DFT results

pristine amorphous Al2O3, inhibitor layer of aniline (bound by aniline → C6H6N* + H*), 1.11 nm² supercell by optB88-vdW//r2SCAN+rVV10 (remark: r2SCAN+rVV10 missed its lab check on layers' densities and losses; one patch of a glass that a learned potential made) => reaction energy per molecule for raising the grafting density from 0 to 0.9 nm⁻² -1.91 eV, reaction energy per molecule for raising the grafting density from 0.9 to 1.8 nm⁻² -1.39 eV, reaction energy per molecule for raising the grafting density from 1.8 to 2.7 nm⁻² -1.46 eV, reaction energy per molecule for raising the grafting density from 2.7 to 3.6 nm⁻² -0.92 eV
bare Ru(0001) slab, inhibitor layer of 1-octanethiol (bound by OctSH → C8H17S* + ½ H2), 1.57 nm² supercell by RPBE//r2SCAN+rVV10 (remark: r2SCAN+rVV10 missed its lab check on layers' densities and losses) => reaction energy per molecule for raising the grafting density from 3.8 to 4.4 nm⁻² -0.62 eV, reaction energy per molecule for raising the grafting density from 4.4 to 5.1 nm⁻² 0.42 eV, reaction energy per molecule for raising the grafting density from 5.1 to 5.7 nm⁻² -0.41 eV, reaction energy per molecule for raising the grafting density from 5.7 to 6.3 nm⁻² 8.20 eV